Formula & Symmetry & Case & Functional & Remark & Result \\
\hline
Ba$_{2}$LuPO$_{6}$ & Fm$\bar{3}$m & - & DFT (LDA) & - & mean electron effective mass 0.41 m_e \\
NbO$_{2}$ & P6$_{3}$/mmc & - & r2SCAN+D3(BJ) & - & density of states within about 0.4 eV of the Fermi level 0.659 states/eV per atom \\
Co$_{2}$CuAl & Fm$\bar{3}$m & - & HSEsol & - & net magnetic moment 0.87 μB/atom \\
NaAgF6 & R-3m & at 1.5 GPa & hybrid DFT (HSE06) & doubtful: two programs disagree under PBEsol & calculated band gap 3.42 eV \\